Computed values

Compound, System, Theory, Remark, Shortest Si–Ni bond [Å], Longest Si–Ni bond length [Å], d_Si-Si [Å], Distance from surface Si to the bonded Pt atom of the adsorbate [Å]
"bare (010) surface of NiSi (space group Pnma, b < a and b < c)", "surface Si atom (bonded to 4 Ni and Si, and to Pt of the adsorbate; 0.2 Å above the adsorbate-free surface's top heavy atom) beside intact adsorbed Pt(MeCp)Me3, coverage 0.89 × 10¹⁴ cm⁻²", r²SCAN+rVV10, "the thin slab distorts; the surface is metastable, as it has a lower form; partly dissociated, with a bond stretched by over 18%; at best metastable, as a reacted form is lower", 2.27, 2.48, 2.49, 2.47